First-principles data

We ran DFT (r2SCAN) on the Li₂MgTiO₄ (100) surface in I-4m2 (film thickness 10.1 Å) and found that its electron affinity is 3.55 eV.
We ran hybrid DFT (HSE06) on the Cs₂SrZn₂S₄ (110) surface in C2/m (film thickness 11.8 Å) and found that its electron affinity is 2.05 eV.
When the Na₂Nb₂Se₃S (11-20) surface in P3m1 (film thickness 8.7 Å) is calculated with WC, the electron affinity is 4.03 eV.
We ran DFT (PBEsol) on the CuInO₃ (11-20) surface in R3m (film thickness 5.1 Å) and found that its electron affinity is 5.58 eV.
When neutral Se on the S site in a sheet of Pb₃CdSSe₃ (cell size N_atoms = 32) is calculated with hybrid DFT (HSE06) (remark: doubtful), the electron affinity is 3.19 eV.
We ran DFT-LDA on Se at the S position in a sheet of zirconium disulphide (dopant: Se, 5.56%) and found that its electron affinity is 5.43 eV.
When the PbAl₂TiO₆ (001) surface in C2/c (film thickness 5.5 Å) is calculated with DFT (r2SCAN), the electron affinity is 2.88 eV.
When the Cd₅S₃Se₂ (010) surface in Cm (film thickness 8.4 Å) is calculated with optB88-vdW, the electron affinity is 4.28 eV.
When the MgCdSSe (010) surface in Pm (film thickness 14.6 Å) is calculated with mBEEF, the electron affinity is 3.82 eV.
When a 2D sheet of MgPb₂I₆ in C2/m (2L) is calculated with vdW-DF-C09, the electron affinity is 3.62 eV.
We ran rVV10 on a 2D sheet of Cu₂CrS₄ in I-42m (1-layer-thick film) and found that its electron affinity is 5.20 eV.
We ran WC on a neutral vacant Si site in a sheet of AlPSiS (cell size N_atoms = 48) (remark: doubtful) and found that its electron affinity is 5.34 eV.